DFT (PBEsol) gives a neutral Ir vacancy in IrPt6Pd (space group P4/mmm) (32-atom cell) a mean density of states in a window of roughly ±0.4 eV centred on EF of 1.418 states/eV per atom.
PET-OMAD-S (machine-learned potential) gives the (100) face of high-temperature La₂WO₆ (11.0 Å thin film) a γ_surf of 0.56 J/m2.
r2SCAN meta-GGA gives the (11-20) surface of Pt3Ni4 (space group R-3m) (6.6 Å film) a mean nearest-neighbour (NN) spacing of 2.456 Å, a film thickness t from the outermost nuclear positions of 5.417 Å and a minimum nearest-neighbour distance of 2.307 Å.
DFT (PBEsol) predicts that neutral interstitial Cs (Csᵢ) in cubic cesium hexachloroselenate (space group No. 225) (supercell of 36 atoms) has a calculated largest spacing between adjacent energy levels near the Fermi level of 1.234 eV and a calculated electronic gap between occupied and empty levels of 0.202 eV.
DFT (PBEsol) gives the (100) face of monoclinic Rh-Co compound Rh₄Co (space group No. 12) (11.4 Å thin film) a mean nearest-neighbour (NN) spacing of 2.574 Å, a film thickness t from the outermost nuclear positions of 10.43 Å and a minimum nearest-neighbour distance of 2.559 Å.
DFT (PBEsol) predicts that a neutral Zr-on-Sn antisite defect (Zr_{Sn}) in a sheet of zirconium tin selenide (ZrSn₂Se₆) (36-atom supercell, referenced to the pure elements) has a defect formation enthalpy ΔHf of -3.23 eV.
r2SCAN meta-GGA gives a neutral H vacancy (V_{H}) in monoclinic NaCu₂H₂Se₂O₁₀ (space group No. 12) (34-atom supercell, referenced to the pure elements) a defect formation enthalpy ΔHf of 2.58 eV.
rVV10 predicts that As incorporated on the S sublattice (As_{S}) in monoclinic Hf₂SSe₃ (space group No. 10) (site fraction 1/4) has a ΔE_sub of 2.59 eV.